DFT results

Calculations on BInNiRh2 (space group P4/mmm) with DFT-r2SCAN yield an elastic constant C44 of 64.95 GPa, a Poisson's ratio (Hill average) of 0.310, a longitudinal speed of sound in a polycrystal of 5.723 km/s, a transverse speed of sound in a polycrystal of 3.003 km/s and an elastic Debye temperature of 424.0 K. With DFT-r2SCAN, we obtain for the La$_6$NO$_5$(0 1 0) surface (space group No. 12) (10.9 Å thick) a calculated band gap of 0.00 eV. Calculations on a slab cut parallel to the (111) plane of GaMg$_3$ (roughly 12 Å in thickness, outermost Ga sites occupied by In) with SCAN+rVV10 yield a work function of 3.90 eV. Calculations on a neutral Sc vacancy (8-fold site) in Sc4AgZnGa2 (space group R-3m) (32-atom cell) with DFT-r2SCAN yield a mean outward shift of the defect site's first shell of neighbours of -0.123 Å and a largest shift of a host atom of 0.414 Å. Calculations on Ga$_4$Ti$_9$Hf$_3$N$_2$ (space group No. 69) with DFT-r2SCAN yield a calculated band gap of 0.00 eV. Calculations on Sr substituting for Ba in BaCoSi2 (space group Pmmn) (1 in 8) with DFT-HSE06 yield a density of states within about 0.4 eV of the Fermi level of 0.414 states/eV per atom. Calculations on substitutional aluminum on the zinc site (AlZn) (next to 1 Se and 3 Te) in Zn$_3$HgSeTe$_3$ (space group No. 38) (1 out of 12) with DFT-r2SCAN yield a substitution energy of 0.80 eV. With DFT-HSE06, we obtain for Zn$_5$SSe$_3$Te (space group No. 160) a lattice constant a of 4.057 Å, a lattice constant c of 49.71 Å, a density of 5.087 g/cm³, a mean distance to the nearest neighbour of 2.451 Å and a shortest distance between two atoms of 2.337 Å.